Simulation summary

Within rev-vdW-DF2, Cu(hfac)2 adsorbed on Al-terminated θ-CuAl2(001) precovered with 10.9 H per nm² (1.83 nm² cell, hfac: hexafluoroacetylacetonate) (remark: the surface itself rearranges; the layer rearranges into a higher form than its reference, and a lower one may exist; it may split as it lands) is found to have a shortest bond from adsorbate Cu to surface Al of 2.38 Å, a shortest bond from adsorbate Cu to surface Cu of 2.54 Å, a shortest bond from adsorbate O to surface Al of 1.75 Å, a shortest bond from adsorbate C to surface Al of 2.08 Å, a shortest bond from adsorbate F to surface Al of 2.25 Å and a longest Cu-O bond length within the adsorbate of 2.18 Å.